DFT results

HSE06 on r2SCAN geometries run on amorphous InGaZnO4, O atom (of a hydroxyl; neighbours Zn at 2.00 Å (which has 4 O), In at 2.17 Å (3 O); H at 0.976 Å; 0.98 Å from the defect) at interstitial H (charge -1; as a hydroxyl; nearest metals In at 2.6 Å, Zn at 2.6 Å, Ga at 2.7 Å, Ga at 2.8 Å and In at 3.0 Å) (remark: such values missed their lab check; a learned potential made the glass; metals trap two of the electrons, and in HSE06 such forms are almost never as stable as charge +1; includes a lasting rearrangement of the glass) finished: nuclear quadrupole coupling constant C_Q of ¹⁷O = 6.79 MHz, asymmetry parameter of the nuclear quadrupole interaction = 0.70